| formula | symmetry | system | theory | remark | result |
|---|---|---|---|---|---|
| TiPd4Al3 | R-3m | Zn substituting for Al (site 1 of 2), 1 in 12 | HSE06 | - | substitutional energy 0.55 eV |
| Al$_8$Mn$_4$Ca | Immm | neutral Ca-on-Al antisite defect (Ca$_{Al}$) (12-fold site), 26-atom cell | PBEsol | doubtful: it relaxed to a cell whose proportions differ from the given one's by over 8% | near-Fermi-level density of states (DOS, window half-width ≈ 0.4 eV) 0.761 states/eV per atom; spin polarisation of the electronic states near the Fermi level -1.05 %; net magnetic moment of the simulation cell (spin only) 0.531 Bohr magnetons; largest atomic spin magnetic moment 0.916 Bohr magnetons |
| (110) MgBaH$_4$ surface | Cmcm | 11.8 Å film | HSE06 | - | computed minimum direct energy gap 3.046 eV |
| Sn$_4$VS$_5$Se$_5$ | P3m1 | - | LDA | - | near-Fermi-level density of states (DOS, window half-width ≈ 0.4 eV) 0.302 states/eV per atom; spin polarisation of the electronic states near the Fermi level 57.34 %; largest atomic spin magnetic moment 1.323 Bohr magnetons |
| pyrochlore Pt$_2$Tl$_2$O$_7$ | - | Ga on the Tl site (Ga$_{Tl}$), 1 in 8 | PBEsol | - | substitutional energy -1.90 eV |
| (11-20) NiBaF$_6$ surface | R-3m | 11.0 Å film | PBEsol | - | electron affinity χ 7.24 eV |
| (010) AlScGe surface | Cmcm | 4.9 Å film | r²SCAN | - | near-Fermi-level density of states (DOS, window half-width ≈ 0.2 eV) 0.299 states/eV per atom |
| (10-10) AlCu$_{11}$ surface | P-62m | 3.8 Å film | SevenNet-0 (machine-learned potential) | - | surface energy per unit area 1.56 J/m^2 |
| (11-20) InKSbH surface | R3m | 13.6 Å film | HSE06 | - | ionization energy 4.29 eV |
| (110) CuNaC$_2$ surface | P4/mmm | 10.5 Å film | HISS | doubtful: it includes the strain energy of another functional's geometry | surface energy per unit area 0.18 J/m^2 |
| AlGaN2 | P3m1 | (11-20) surface, 7.9 Å film | r²SCAN | - | electron affinity χ 3.32 eV |
| Ni$_4$V$_3$Si$_4$ | Immm | neutral vanadium-site vacancy (v$_{V}$) (6-fold site), 33-atom cell | LDA | doubtful | net magnetic moment of the simulation cell (spin only) 0.000 Bohr magnetons |
| LiNbO3-type TaLiO$_3$ | - | Al on the Ta site (Al$_{Ta}$), 1 in 8 | AM05 | - | net magnetic moment of the simulation cell (spin only) 2 Bohr magnetons; largest atomic spin magnetic moment 0.530 Bohr magnetons |
| (110) Zn$_3$Ni$_2$Pd surface | P4/mmm | 5.9 Å film | PBEsol | - | work function φ 4.66 eV |
| Cu$_3$AsS$_4$ | P-43m | Si on the Cu site (Si$_{Cu}$), 1 in 12 | PBEsol | - | near-Fermi-level density of states (DOS, window half-width ≈ 0.4 eV) 0.377 states/eV per atom |
| HfY$_2$MgO$_6$ | R3 | neutral Y-site vacancy (V$_{Y}$) (site 2 of 2), 40-atom cell | r²SCAN+D3(BJ)-ATM | - | computed maximum gap around the Fermi energy 4.455 eV; computed gap between the highest occupied and lowest unoccupied levels 0.618 eV |